DFT results

crystal & case & functional & remark & wave number (harmonic) [cm-1] \\
\hline
Si(110):H with one H on every atop site & gain peak (mostly the Si-H stretch of SiH bonded to three Si; the higher in wavenumber of 2 such) in the infrared difference spectrum (after less before, reacting groups only, field normal to the surface, 20 cm-1 line width) of the step Si-H* + SiMe3(NMe2) → Si-SiMe3* + HNMe2, 1.3 nm² cell & r²SCAN+rVV10 & the product may have lower forms & 2220 \\